the gas-phase dissociation Rh(MeCp)(C4H6)⁺ → Rh(C4H6)⁺ + MeCp (ligand: butadiene) was studied in ωB97M-V//ωB97X-D3(BJ) (remark: not checked against measurements), where its ΔE_diss(0 K) equals 3.79 eV.
the gas-phase dissociation Si(O)HMe⁺ → Si(O)Me + H⁺ was studied in ωB97M-V//ωB97X-D3(BJ) (remark: not checked against measurements; the ion is at best metastable), where its ΔE_diss(0 K) equals 7.17 eV.
Within ωB97M-V//ωB97X-D3(BJ), the gas-phase dissociation SiBrI⁻ → SiI⁻ + Br (remark: not checked against measurements) is found to have a ΔE_diss(0 K) of 3.74 eV.
Within ωB97M-V//ωB97X-D3(BJ), removal of one neutral hydrogen atom from H2Se⁺ in vacuum to leave SeH⁺ (remark: not checked against measurements) is found to have a ΔE_diss(0 K) of 3.29 eV.
Within ωB97M-V//ωB97X-D3(BJ), the gas-phase dissociation GaF3(C2H4)⁺ (in loosely held pieces) → GaF2(C2H4) + F⁺ (remark: not checked against measurements) is found to have a ΔE_diss(0 K) of 12.25 eV.
the gas-phase dissociation MoO2Cl2(NMe3)⁺ (in loosely held pieces) → MoO2Cl2 + NMe3⁺ was studied in ωB97M-V//ωB97X-D3(BJ) (remark: not checked against measurements), where its ΔE_diss(0 K) equals 0.38 eV.
the gas-phase dissociation WCl5(NEtMe)⁻ → WCl4(NEtMe)⁻ + Cl was studied in ωB97M-V//ωB97X-D3(BJ) (remark: not checked against measurements; far from the other functionals), where its ΔE_diss(0 K) equals 2.91 eV.
Within ωB97M-V//ωB97X-D3(BJ), gas-phase fragmentation of the InH(NH2)2⁻ anion to InH(NH2)⁻ and neutral NH2 (remark: not checked against measurements; a structure keeps a stray imaginary mode) is found to have a ΔE_diss(0 K) of 1.96 eV.
Within ωB97M-V//ωB97X-D3(BJ), the gas-phase dissociation AlCl2(OiPr)⁻ → AlCl(OiPr)⁻ + Cl (remark: not checked against measurements) is found to have a ΔE_diss(0 K) of 3.85 eV.
the gas-phase dissociation SnH2(iPr)⁻ → SnH2 + iPr⁻ was studied in ωB97M-V//ωB97X-D3(BJ) (remark: not checked against measurements), where its ΔE_diss(0 K) equals 3.46 eV.
AlCl2(NH2)⁺ → AlCl2⁺ + NH2 (gas phase) was studied in ωB97M-V//ωB97X-D3(BJ) (remark: not checked against measurements), where its ΔE_diss(0 K) equals 2.46 eV.
Within ωB97M-V//ωB97X-D3(BJ), the gas-phase dissociation MoPhCl5⁺ (rearranged) → MoCl5⁺ + Ph (remark: not checked against measurements) is found to have a ΔE_diss(0 K) of 3.85 eV.
the gas-phase dissociation HfCp(OMe)3⁺ → Hf(OMe)3⁺ + Cp was studied in ωB97M-V//ωB97X-D3(BJ) (remark: not checked against measurements), where its ΔE_diss(0 K) equals 2.08 eV.
Within ωB97M-V//ωB97X-D3(BJ), the gas-phase dissociation SnMe2Cl2⁺ → SnMe2Cl + Cl⁺ (remark: not checked against measurements) is found to have a ΔE_diss(0 K) of 7.27 eV.
Within ωB97M-V//ωB97X-D3(BJ), the dissociation of gas-phase MgH⁺ into Mg⁺ and H (remark: not checked against measurements) is found to have a ΔE_diss(0 K) of 1.99 eV.
Within ωB97M-V//ωB97X-D3(BJ), the gas-phase dissociation RhClBr2⁻ → RhBr2⁻ + Cl (remark: not checked against measurements; a ground state's spin is unsure) is found to have a ΔE_diss(0 K) of 2.76 eV.